| crystal | space group | case | functional | remark | result |
|---|---|---|---|---|---|
| ordered In0.75Ga0.25Te | - | 2D sheet, +0.75% uniaxial strain along a shortest lattice vector | HSE06@PBE | - | ionization potential 5.7 eV |
| VSn4Te10 | P-3m1 | -3% uniaxial strain along [11-20] | HSE06+D3(BJ) | - | volume 28 Å³ per atom |
| CrB3 | R-3m | - | HSEsol | - | density of states within about 0.2 eV of the Fermi level 0.050 states/eV per atom |
| TiB12 | Fm-3m | on the lattice of HfB12 | PET-OMat-S (machine-learned potential) | - | shear modulus (Hill average) 181.4 GPa; Young's modulus (Hill average) 420.1 GPa; elastic constant C11 356.9 GPa; elastic constant C12 128.7 GPa; elastic constant C44 247.5 GPa; Poisson's ratio (Hill average) 0.158 |
| Rh6NiPt | Cmmm | - | HSE03 | - | net moment 0.4 μB per atom |
| ordered Hf0.75Ti0.25O2 | Pm-3m | - | evGW0@r2SCAN | - | calculated smallest direct gap 3.452 eV |
| Mg3LiAg2 | P4/mmm | - | SevenNet-0 (machine-learned potential) | - | elastic constant C44 25.21 GPa; Poisson's ratio (Hill average) 0.359 |
| LaAlB2O6 | R-3 | - | DD-RSH-CAM | - | calculated band gap 9.1 eV |
| monoclinic AlNbO4 | C2/m | -1.6% uniaxial strain along [010] | r2SCAN+rVV10 | doubtful | mean electron mass 1.38 electron masses |
| SrCoAlO6 | P-31c | - | HSE06 | - | net moment 0.4 μB per atom |
| CaMgZn2Se4 | P1 | - | vdW-DF3-opt1 | doubtful: it includes the strain energy of another functional's geometry | energy of formation -1.1 eV per atom |
| Pb2NbO4 | I4/mmm | - | HSE06 | - | calculated band gap 0.0 eV |